| crystal | system | theory | remark | result |
|---|---|---|---|---|
| Pnma Ca2Ge(100) on I4/mmm Ca4Bi2O(001) | - | r2SCAN+rVV10 with HSE06 band edges | - | valence offset (film less substrate) -0.52 eV; conduction offset (film less substrate) -0.75 eV |
| ScCu₂Ga in contact with c-BN (001) | - | r²SCAN | - | interface energy 3.10 J/m² |
| C substituting for Ge or Si at the PtSi(110)/Si₀.₅Ge₀.₅(111) interface | 2D concentration of 1.25×10¹⁴ atoms per cm² | r²SCAN | another sort of site lies lower; the Fermi level reaches a band edge; an idealized interface; this method failed its lab check | electron barrier 0.66 eV; hole barrier -0.07 eV |
| Mo (110) on top of TaN-terminated TaN (112̄1) (ε-TaN structure) | - | r2SCAN+rVV10 | - | work of separation 3.63 J/m²; work of adhesion (at most twice the metal's surface energy) 3.63 J/m²; contact angle 86 degrees; spacing 2.02 Å |
| cubic Laves phase YRh₂ (111)/trigonal La₂O₃ (0001) stack | - | r2SCAN+rVV10 | this method failed a lab check: work of separation | work of separation 1.61 J/m² |
| bilayer Mg2Ga2S5 | - | r2SCAN+rVV10 | this method failed a lab check: work of separation | work of separation 0.258 J/m² |
| tetragonal Sn (101)/monoclinic Y₂SiO₅ (201̄) stack | - | r2SCAN+rVV10 | - | shortest distance across 2.10 Å; interface dipole 1.02 eV |
| Zr₀.₇Ti₀.₃O₁.₇₁N₀.₁₉ on a 4H-SiC substrate | - | r²SCAN | a learned potential made the glass | insulator density 4.843 g/cm³; insulator's optical permittivity 4.978 |